Calculated properties

compound; symmetry; system; functional; remark; E_surf [J/m²]
NaPaO3; Pnma; (001) surface, another cut; r2SCAN+rVV10; may be polar; 1.7